DFT results

Au$_2$Zn$_2$Sn (I4/mmm, tetragonal) by PBEsol → total magnetic moment per atom 0.0 Bohr magnetons per atom
Hf2InC MAX phase (P63/mmc) by PBEsol → total magnetic moment per atom 0.0 Bohr magnetons per atom
rock-salt TbTe by PBE (remark: 4f moments left out) → total magnetic moment per atom 0.0 Bohr magnetons per atom
UBe$_{16}$C$_9$ (R$\bar{3}$m, rhombohedral) by r2SCAN (remark: the magnetic order is undecided) → total magnetic moment per atom 0.0 Bohr magnetons per atom